Computed values

Calculations on ordered W₀.₇₅Mo₀.₂₅ [Cmmm] with r2SCAN+D3(BJ)-ATM yield a density of states within about 0.2 eV of the Fermi level of 0.429 states/eV per atom.